crystal  symmetry  case  functional  result
ScTiIrNi  F-43m  -  GGA-PBEsol  single-crystal elastic constant C44 64.60 GPa; Voigt-Reuss-Hill Poisson ratio ν_VRH 0.384; polycrystalline longitudinal elastic wave velocity v_l 4.943 km s⁻¹; aggregate shear-wave velocity V_S 2.143 km s⁻¹; Debye temperature (elastic) 293.3 K
CdZn4Se4Te  Cm  neutral Se vacancy (VSe) (site 1 of 4), simulation box of 30 atoms  r2SCAN+D3(BJ)  net spin magnetic moment per cell 0.000 μB; highest spin moment of any atom 0.000 μB
Hf2PdNiSi2  R3m  -  r²SCAN  hole effective mass (harmonic mean over directions) 0.612 m₀; isotropic shear modulus μ (Hill approximation) 78.18 GPa; VRH-averaged elastic modulus E 201.7 GPa; single-crystal elastic constant C11 265.9 GPa; single-crystal elastic constant C12 112.0 GPa; single-crystal elastic constant C13 100.4 GPa
Ru5Rh7  P2/m  neutral He in an interstitial position (He_i), 24-atom simulation cell, Ru-rich chemical potentials  GGA-PBEsol  formation energy E_f 5.18 eV